gas-phase DEA reaction RuF₂Cl₂ + e⁻ → RuFCl₂⁻ + F
functional: CCSD(T)//ωB97X-D3(BJ)
remark: not checked against measurements; a large triples correction; a ground state's spin is unsure
E<sub>th</sub> (thermochemical, 0 K): -0.49 eV

gas-phase dissociative ionization e⁻ + RhCp(PH3) → RhCp⁺ + PH3 + 2 e⁻
functional: r2SCAN-D4//ωB97X-D3(BJ)
remark: not checked against measurements; a ground state's spin is unsure
E<sub>th</sub> (thermochemical, 0 K): 8.29 eV